Simulation summary

An ordered monolayer of the amine C12H27N (R-NH2 → RNH2*, R = dodecyl) on wurtzite ZnO, clean (10-10) surface (surface density 3.98 molecules per nm², 2 in each cell) was studied in r²SCAN+rVV10 on rev-vdW-DF2 geometries (remark: not checked against measurements), where its per-molecule reaction energy ΔE_r (from the uncoated surface and gaseous reactant, ΔE_r < 0 favorable) equals -2.37 eV. An O atom (bonded to 2 In and 2 Zn; 2.85 Å from the defect) at an O vacancy (charge 0; the missing O was bonded to 1 In and 2 Ga; nearest metals In at 1.5 Å, Ga at 1.6 Å, Ga at 2.4 Å, Zn at 2.7 Å and In at 3.4 Å) in amorphous In-Ga-Zn oxide (In:Ga:Zn = 3:1:1) was studied in r²SCAN (remark: such values missed their lab check; a learned potential made the glass), where its ¹⁷O NMR quadrupolar coupling parameter C_Q equals 2.81 MHz and its quadrupolar asymmetry parameter η_Q equals 0.85. Within ωB97M-V/SMD//B3LYP-D4, the second transition state in the aqueous cleavage of the Si-O bond of Si(OSiH3)3-OH (a cluster model of SiO2) by water (helped by NH4⁺) (3 further explicit waters, etchant at 1 mol/L, associative path; at this point: Si-O breaks and H transfer) is found to have a Wiberg bond order between the central Si and the leaving O of 0.44, an IAO charge on the central Si atom of 1.86 e and a leaving O atom charge (IAO) of -0.77 e. A beryllium dopant on a boron site paired with a beryllium dopant on a boron site in h-BN (P6_3/mmc) (at the measured lattice, charge 0, spin 1, about C1 symmetry, nucleus: B with 3 N at 1.40 to 1.47 Å, 3.13 Å from the atom with the most spin) was studied in DD-PBE0 on HSE06 geometries, where its isotropic component of the boron-11 hyperfine interaction equals -11.8 MHz, its dipolar hyperfine coupling T of ¹¹B (A∥ = a_iso + 2T) equals -1.82 MHz, its C_Q(¹¹B) equals 3.68 MHz and its net unpaired spin inside the atomic Voronoi polyhedron equals -0.020 electrons. Within r²SCAN, layered hexagonal (held flat) AlN with Mg on 8.33% of the cation sites and Zr on 8.33% of the cation sites (clamped to the wurtzite phase's (0001) plane at +1% biaxial strain, one quasi-random Al40Mg4Zr4N48 cell) (remark: not checked against measurements) is found to have an a of 3.210 Å and a unit-cell dimension along the c axis of 4.451 Å. Within r²SCAN, a Zn atom (bonded to 5 O; to 4 O without the defect; 3.85 Å from the defect) at interstitial H (charge -1; as H on metal; nearest metals Ga at 1.6 Å, Zn at 2.2 Å, Zn at 2.8 Å, Ga at 2.9 Å and Ga at 3.0 Å) in amorphous gallium zinc oxide with an atomic Ga:Zn ratio of 5:1 (remark: not checked against measurements; a learned potential made the glass; usually not the lowest form at this charge; without the cell's charged background, about 0.2 eV higher per unit of positive charge; with the core hole its sign may differ) is found to have an initial-state Zn 1s binding energy relative to the average for zinc in the defect-free film of -0.15 eV and an initial-state Zn 1s core-level binding energy shift relative to the same atom in the defect-free structure of -0.05 eV. A C atom (bonded to H, 2 C and Ru; C-C 1.42 to 1.52 Å, C-Ru 2.23 Å; one of 2 alike) of intact adsorbed RuCp2 on bare GaN(10-10) (coverage 1.01 per nm²) was studied in HSE06 ΔSCF on r²SCAN+rVV10 geometries (remark: its lab check passed, but had no case like this; partly dissociated, with a bond stretched by over 18%), where its C 1s binding energy (referenced to the vacuum level of the adsorbate-free surface, calibrated to one measured line) equals 288.85 eV. the reaction Mo((CH3)3CN)2(N(CH3)2)2* → Mo((CH3)3CN)2(N(CH3)2)* + N(CH3)2* on Si-terminated tetragonal MoSi2(112) precovered with 19.4 Mo per nm² (1.65 nm² of surface per periodic cell) was studied in RPBE//rev-vdW-DF2 (remark: no saddle, as the path falls straight to the products; the top lies below the separated reactants or products), where its barrier along the proposed path, relative to the gas-phase reactant equals -1.80 eV. Within r²SCAN+rVV10, a gain peak (mostly the antisymmetric deformation of CH3 bonded to N; the lower in wavenumber of 2 such) in the infrared difference spectrum (after less before, reacting groups only, field normal to the surface, 20 cm-1 line width) of the step S-H* + Hf(NMe2)4 → S-Hf(NMe2)3* + HNMe2 on Ge(100)-2×1 saturated with one SH and one H per dimer (SH groups aligned on one side of the row) (cell covering 1.3 square nanometres) (remark: not checked against measurements; the product may have lower forms) is found to have a ΔI_IR gained per cell (equal-height single line) of 9.4 km/mol. Within r²SCAN, a vacant oxygen site paired with the hydrogen interstitial in wurtzite BeO (P6_3mc) (charge state +1) (remark: the H fills the vacancy) is found to have an avg. Bader charge (3 Be sites, 1.8 Å from defect center) of 1.71 e, a Bader charge of one Be atom 1.9 Å from the defect center of 1.71 e and an avg. Bader charge (11 O sites, 2.7 Å from defect center) of -1.73 e. Within r²SCAN-D4/SMD//B3LYP-D4, the aqueous oxidation of the Ge-H bond of GeH(SiH3)2-H (a cluster model of SiGe) by H2O2 with HCl (3 further explicit waters, etchant at 1 mol/L, its parts already together, one-step oxidation) (remark: this method missed its lab check; B3LYP-D4 and ωB97M-V disagree, so the saddle may be misplaced; ωB97M-V's barriers for Ge and SiGe are far above those from measured etch rates) is found to have a largest free energy barrier at 25 °C measured from the reactants or any preceding minimum of 75.9 kJ/mol and a lg(k/s⁻¹) per bond from Eyring theory at 25 °C and c(preassociated etchant) = 1 mol/L of -0.5. Within HSE06 on r²SCAN geometries, an O atom (bonded to 1 In and 2 Zn; 2.75 Å from the defect) at an O vacancy holding one H (charge +1; as H on metal; the missing O was bonded to 2 In and 2 Zn; nearest metals Zn at 2.0 Å, In at 2.2 Å, Zn at 2.3 Å, In at 2.4 Å and In at 2.8 Å) in amorphous indium zinc oxide with an atomic In:Zn ratio of 1:5 (remark: such values missed their lab check; a learned potential made the glass) is found to have a ¹⁷O NMR quadrupolar coupling parameter C_Q of 4.02 MHz.